Simulation summary

According to r²SCAN+rVV10, Rb$_2$CuHgBr$_5$ (space group Cmc2$_1$, no. 36) has a Hg quadrupolar coupling magnitude of 149 MHz and a frequency of the uppermost Hg NQR line of 76.7 MHz.
At the r2SCAN meta-GGA level, SrIrCuSi$_2$ (space group I$\bar{4}$m2, no. 119) shows an iridium electric field gradient (V$_{zz}$) of -13.7 ×10²¹ V/m² and a quadrupole asymmetry parameter for iridium of 0.00.
At the r²SCAN0 level, TiN shows a formation energy from the elements of -1.91 eV per atom. In the lab, it shows a formation enthalpy of -338 kJ/mol, or -1.75 eV/atom (cubic, 298 K).
At the HSE06+SOC level, free holes in Bi$_3$In$_5$S$_{12}$ (space group C2/m, no. 12) shows a maximum S²σ/τ at 900 K of 9.2 ×10¹⁰ W/(m K² s).
At the HSE06 hybrid DFT level, a Pt interstitial defect in a-LaSiO (atomic ratio La:Si:O = 18.2:18.2:63.6) (remark: this method missed its lab check; a learned potential made the glass; only 2 of 6 sites gave a value) shows a σ of the vertical level E − E$_V$ over sites, q = +4 → +3 of 0.14 eV.
At the r²SCAN+U shifted to the HSE06 gap level, PbCo(PO$_4$)$_2$ (space group C2/m, no. 12) shows a calculated absorption edge offset above E$_g$ of 0.42 eV, a direct absorption edge (α = 10 μm⁻¹) of 2.71 eV, a direct optical absorption coefficient α at λ = 589 nm of 0.20 per μm and a limiting efficiency of a 0.5-micrometre-thick solar cell based on the direct absorption spectrum of 14.6 %.
At the r2SCAN meta-GGA level, Y$_4$C$_2$Sb (space group Cmcm, no. 63) shows an atomic volume of 21.7 Å^3/atom.
At the HSE06+SOC level, free holes in LiAlCl$_4$ (space group P2$_1$/c, no. 14) (remark: The holes are so heavy that they may hop rather than move in bands, which the calculation assumes) shows a maximum S²σ/τ at 600 K of 7.9 ×10¹⁰ W/(m K² s) and a maximum S²σ/τ at 900 K of 7.9 ×10¹⁰ W/(m K² s).
At the r²SCAN+rVV10 level, gold-197 Mössbauer spectra of NaAuH$_3$ (space group P$\bar{1}$, no. 2) shows a quadrupole splitting ΔE$_Q$ of Au of -9.30 mm/s, a gold electric field gradient (V$_{zz}$) of -87.7 ×10²¹ V/m² and a quadrupole asymmetry parameter for gold of 0.02.
According to r2SCAN meta-GGA, gold-197 Mössbauer spectra of YAuAl$_2$ (space group Cmcm, no. 63) has a quadrupole splitting ΔE$_Q$ of Au of 1.22 mm/s, a gold electric field gradient (V$_{zz}$) of 10.9 ×10²¹ V/m² and a quadrupole asymmetry parameter for gold of 0.60.
At the r²SCAN+rVV10 level, hexagonal CuS(0001) covered by trigonal Ag$_2$F(01$\bar{1}$1) shows a W$_{sep}$ of 1.20 J m-2, a minimum interfacial distance of 2.25 Å and a work function of the film minus that of the substrate of -0.92 eV.
At the G0W0 from r²SCAN level, Pb$_2$VO$_2$(SeO$_3$)$_2$Cl (space group P2$_1$, no. 4) (with r2SCAN cell and atomic positions) shows a calculated energy gap of 3.03 eV. As measured, Pb2VO2(SeO3)2Cl (monoclinic) has a band gap of 2.41 eV.
According to r2SCAN meta-GGA, Pu$_5$Pt$_3$ (space group P6$_3$/mcm, no. 193) has a platinum electric field gradient (V$_{zz}$) of -11.5 ×10²¹ V/m² and a quadrupole asymmetry parameter for platinum of 0.60.
According to r²SCAN+rVV10, SrIrCl6 (space group C2/m) has a magnitude of the spin contribution to the iridium magnetic moment in the presence of SOC of 0.25 Bohr magnetons and a spin contribution to the total magnetic moment with SOC of 0.53 μB per formula unit.
At the r2SCAN meta-GGA level, Mo$_4$Ru (space group C2/m, no. 12) shows a second-order elastic constant C$_{46}$ of 12.9 GPa.
At the r2SCAN meta-GGA level, iridium-193 Mössbauer spectra of RuIrGe$_2$ (space group Pmc2$_1$, no. 26) shows a quadrupole splitting ΔE$_Q$ of Ir of 3.15 mm/s, an iridium electric field gradient (V$_{zz}$) of 19.5 ×10²¹ V/m² and a quadrupole asymmetry parameter for iridium of 0.55.
At the r²SCAN+SOC level, Cr2Rh5Ge (space group Pbam) shows a magnetocrystalline anisotropy K of 0.10 MJ/m³, a MCA energy of 0.035 meV per magnetic atom, a μ₀H_K of 0.57 T and a magnetic hardness parameter κ of 0.78.
According to r²SCAN+rVV10 with HSE06 band edges, F on the Se site in ordered W$_{0.5}$Mo$_{0.5}$Se$_2$ (space group Cmm2, no. 35) (Wyckoff 4e, x = 0, y = 0.12, z = 0.33) has a trap depth E$_c$ − E$_t$ (0/1−) of 0.20 eV.
At the r2SCAN meta-GGA level, iridium-193 Mössbauer spectra of Sr$_5$Ir$_2$Zn$_5$ (space group C2/m, no. 12) shows a quadrupole splitting ΔE$_Q$ of Ir of 2.12 mm/s, an iridium electric field gradient (V$_{zz}$) of 13.7 ×10²¹ V/m² and a quadrupole asymmetry parameter for iridium of 0.18.
According to r²SCAN+SOC, Mg$_2$VSbO$_6$ (space group R3, no. 146) has an orbital moment of V with magnetisation in the [−0.10 −0.04 1] direction of -0.027 Bohr magnetons and an orbital moment of V with magnetisation in the [0.12 1 0] direction of -0.035 Bohr magnetons.
At the r2SCAN meta-GGA level, Y$_5$Ir$_2$Ag (space group I4/mcm, no. 140) shows an iridium electric field gradient (V$_{zz}$) of -13.2 ×10²¹ V/m², a quadrupole asymmetry parameter for iridium of 0.51, an Ir quadrupolar coupling magnitude of 260 MHz and a frequency of the uppermost Ir NQR line of 136 MHz.
According to r²SCAN shifted to the HSE06 gap, Li$_3$Ru$_2$O$_6$ (space group C2/m, no. 12) has a direct optical absorption coefficient α at λ = 589 nm of 15 per μm.
According to r²SCAN+rVV10, PuNCl (space group R-3m) has a minimum plutonium–nitrogen bond distance d$_{min}$ of 2.24 Å and a minimum plutonium–chlorine bond distance d$_{min}$ of 2.86 Å.
According to r2SCAN meta-GGA, RbPtPb (space group C2/m, no. 12) has a daylight transmittance of a 10 nm film of 45 %.